Computed values

## V5W5Cr2 [C2/m]
r2SCAN results
states at Fermi level with spin-orbit coupling: 0.64 per eV per atom
cohesive energy with spin-orbit coupling: 5.67 eV/atom

## CuMn3Sn2S8 [R3m]
r2SCAN results
states at Fermi level with spin-orbit coupling: 0.34 per eV per atom

## Na2PuCuSb2 [Pmc2_1]
r2SCAN+rVV10 results
states at Fermi level with spin-orbit coupling: 0.14 per eV per atom

## Sr3RhSn2 [Pnma]
r2SCAN results
states at Fermi level with spin-orbit coupling: 0.54 per eV per atom

## Ba2Pd4Ge3Sb [P-4m2]
r2SCAN results
states at Fermi level with spin-orbit coupling: 0.52 per eV per atom

## Hf2Zn3Al [Pmm2]
r2SCAN results
states at Fermi level with spin-orbit coupling: 0.40 per eV per atom
cohesive energy with spin-orbit coupling: 3.70 eV/atom

## Mg2Hf2Zr [I4/mmm]
r2SCAN results
states at Fermi level with spin-orbit coupling: 0.67 per eV per atom
cohesive energy with spin-orbit coupling: 4.17 eV/atom

## GdIrSi [Pnma]
r2SCAN results
states at Fermi level with spin-orbit coupling: 0.34 per eV per atom